r²SCAN+rVV10 gives a short-circuited W(110)/Hf0.5Zr0.5O2(001)/W(110) capacitor with a polar Pca2_1 film (8 cation planes thick, ordered alloy, bcc W strained to fit the film, abrupt single-domain model, polarization counted from cubic fluorite, with 1/2 H added for each outermost cation at its top interface, polarized away from the top interface, planes counted from the interface that the polarization points away from) (remark: not checked against measurements) a density of states at the Fermi level in cation plane 7 of 0.0084 per eV per cation and a density of states at the Fermi level in cation plane 8 of 0.22 per eV per cation. r²SCAN+rVV10 gives a hexagonal wurtzite Al0.67Sc0.33N(0001) slab between the Rh-terminated (001) surfaces of two RhAl electrodes shorted together (8 cation planes thick, ordered alloy with zigzag chains of the rarer cation, CsCl-type RhAl strained to fit the film, abrupt single-domain model, planes counted from the interface that the polarization points away from) (remark: not checked against measurements; the electrode is strained by up to 5.3%) a density of states at the Fermi level in cation plane 7 of 0.019 per eV per cation and a density of states at the Fermi level in cation plane 8 of 0.053 per eV per cation. r²SCAN+rVV10 gives a shorted capacitor of tetragonal (P4mm) BaTiO3 (001) between SrO-ended SrRuO3(001) electrodes (25 cation planes thick, ending in TiO2, cubic perovskite SrRuO3 strained to fit the film, abrupt single-domain model, planes counted from the interface that the polarization points away from) (remark: not checked against measurements) a density of states at the Fermi level in cation plane 7 of 2.3e-06 per eV per cation, a density of states at the Fermi level in cation plane 8 of 4.5e-08 per eV per cation, a density of states at the Fermi level in cation plane 9 of 1.2e-07 per eV per cation, a density of states at the Fermi level in cation plane 10 of 2.8e-09 per eV per cation, a density of states at the Fermi level in cation plane 11 of 1.9e-08 per eV per cation and a density of states at the Fermi level in cation plane 12 of 8e-10 per eV per cation. r²SCAN+rVV10 predicts that a shorted capacitor of tetragonal (P4mm) BaTiO3 (001) between Fe(001) electrodes (17 cation planes thick, ending in BaO, bcc Fe strained to fit the film, abrupt single-domain model, planes counted from the interface that the polarization points away from) (remark: not checked against measurements) has a density of states at the Fermi level in cation plane 7 of 0.0027 per eV per cation, a density of states at the Fermi level in cation plane 8 of 0.27 per eV per cation, a density of states at the Fermi level in cation plane 9 of 0.0045 per eV per cation, a density of states at the Fermi level in cation plane 10 of 0.46 per eV per cation, a density of states at the Fermi level in cation plane 11 of 0.0074 per eV per cation and a density of states at the Fermi level in cation plane 12 of 0.72 per eV per cation. r²SCAN+rVV10 gives a shorted capacitor of polar (Pca21) Hf0.5Zr0.5O2 (001) between Ti-ended TiN(111) electrodes (8 cation planes thick, ordered alloy, rock-salt TiN strained to fit the film, abrupt single-domain model, polarization counted from cubic fluorite, with 1/6 O added for each outermost cation at its top interface, polarized away from the top interface, planes counted from the interface that the polarization points away from) (remark: not checked against measurements; the film became distorted at an interface) a density of states at the Fermi level in cation plane 7 of 0.070 per eV per cation and a density of states at the Fermi level in cation plane 8 of 0.36 per eV per cation. r²SCAN+rVV10 predicts that a short-circuited metal-ferroelectric-metal capacitor of P4mm PbTiO3(001) with IrO2-terminated SrIrO3(001) as the metal (17 cation planes thick, ending in PbO, cubic perovskite SrIrO3 strained to fit the film, abrupt single-domain model, planes counted from the interface that the polarization points away from) (remark: not checked against measurements) has a density of states at the Fermi level in cation plane 7 of 1.1e-06 per eV per cation, a density of states at the Fermi level in cation plane 8 of 5.8e-07 per eV per cation, a density of states at the Fermi level in cation plane 9 of 9.8e-08 per eV per cation, a density of states at the Fermi level in cation plane 10 of 1.6e-06 per eV per cation, a density of states at the Fermi level in cation plane 11 of 1.5e-06 per eV per cation and a density of states at the Fermi level in cation plane 12 of 5.5e-05 per eV per cation. r²SCAN+rVV10 gives a hexagonal wurtzite GaN(0001) slab between the Nb-terminated (111) surfaces of two NbN electrodes shorted together (8 cation planes thick, rock-salt NbN strained to fit the film, single domain, planes counted from the interface that the polarization points away from) (remark: not checked against measurements; an interface reacted) a density of states at the Fermi level in cation plane 7 of 0.046 per eV per cation and a density of states at the Fermi level in cation plane 8 of 0.16 per eV per cation. r²SCAN+rVV10 predicts that a short-circuited Mo(110)/Hf0.5Zr0.5O2(001)/Mo(110) capacitor with a polar Pca2_1 film (8 cation planes thick, ordered alloy, bcc Mo strained to fit the film, abrupt single-domain model, polarization counted from cubic fluorite, with La in place of all the outermost cations and 1/2 O removed for each outermost cation at its top interface, polarized away from the top interface, planes counted from the interface that the polarization points away from) (remark: not checked against measurements) has a density of states at the Fermi level in cation plane 7 of 0.0072 per eV per cation and a density of states at the Fermi level in cation plane 8 of 0.16 per eV per cation.